DFT results

[r²SCAN+rVV10] H₂O₂ adsorbate on a bare β-Ga₂O₃(010) slab, 0.73 intact molecules per nm² (remark: the surface is metastable, as it has a lower form; at best metastable, as a reacted form is lower in r2SCAN+rVV10): adsorption energy, negative when adsorption is favourable = -2.41 eV